{"formula": "ordered In0.5Al0.5P", "sg": "P-4m2", "case": "Nb_{Al}", "xc": "HSE06", "r_min(Nb–P), charge state q = +2 [Å]": 2.39, "Nb off-site displacement, q = +2 [Å]": 0.01, "r_min(Nb–P), charge state q = +1 [Å]": 2.43, "Nb off-site displacement, q = +1 [Å]": 0.00, "r_min(Nb–P), charge state q = 0 [Å]": 2.47, "Nb off-site displacement, q = 0 [Å]": 0.01}